O vacancy with added H and F near the interface of Si4O5N2 on Si(001), 0.3 Å from interface 1 on the amorphous Si4O5N2 side; HSE06 (remark: one site in one model; its depth differs with its charge; not checked against measurements); passivation reaction energy (negative if exothermic) exchanging atoms with H2 molecules and F2 molecules (Fermi level at mid-gap of Si): -4.67 eV; passivation reaction energy (negative if exothermic) from HF (Fermi level at mid-gap of Si): -1.76 eV
an O vacancy with added H and F near the interface of nitrided SiO2 on the polar faces of 4H-SiC, 0.9 Å into the amorphous SiO2 from interface 1, the Si face, (0001), of 4H-SiC against nitrided SiO2; HSE06 (remark: one site in one model; not checked against measurements); passivation reaction energy (negative if exothermic) exchanging atoms with H2 molecules and F2 molecules (Fermi level at mid-gap of 4H-SiC): -5.17 eV; passivation reaction energy (negative if exothermic) from HF (Fermi level at mid-gap of 4H-SiC): -2.26 eV